Calculated properties

According to r²SCAN+rVV10, C11H12FIN4O3 (#1) has a second-order elastic constant C45 of 4.6 GPa, a second-order elastic constant C46 of 0.2 GPa and a second-order elastic constant C56 of 2.2 GPa.
At the r²SCAN level, VMnPd14 (P4/mmm) shows a ρ × λ (worst axis) of 14.3 ×10⁻¹⁶ Ω m² and a degree of transport spin polarisation of 14 %.